[GGA-PBEsol] CoNiGeSi [Pmm2], +0.8% uniaxial strain along [001]: maximum distance from Co to its first-shell neighbors = 2.962 Å, average strain perpendicular to the loading direction = -0.253 %
[PBE+D3(BJ)] In2Se2HI [Pmm2]: atomic volume = 23 Å3/atom
[MACE-MPA-0 (machine-learned potential)] Pb2AlTaO6 [P4/mmm]: isotropic shear modulus μ (Hill approximation) = 96.08 GPa, Young's modulus E in the Hill approximation = 242.5 GPa, elastic modulus C11 = 304.3 GPa, elastic modulus C12 = 106.0 GPa, elastic modulus C13 = 115.6 GPa, elastic modulus C33 = 249.5 GPa
[vdW-DF] NbO4Y [P2_1/c, #14] (remark: doubtful): electron band mass = 0.70 m0
[GGA-PBE] BiIn2GaO6 [R3]: electron band mass = 0.54 m0
[GGA-PBEsol] Ba3O9TaTi2 [P4/mmm, #123], under 9 GPa pressure: DOS near EF (about ±0.4 eV) = 0.173 states/eV per atom
[DFT-LDA] Mn2O6TiZr [R3, #146], (0001) in-plane biaxial strain of -0.75%: magnetization M = 0.0 μ_B/atom
[PBE+D3(BJ)] WVS2Se2 [P-6m2]: density = 6.985 g/cm^3, average nearest-neighbor distance = 2.444 Å, lattice parameter along the a axis = 3.219 Å, cell parameter along the c axis = 12.10 Å, average W-site bond length (6 nearest neighbors) = 2.524 Å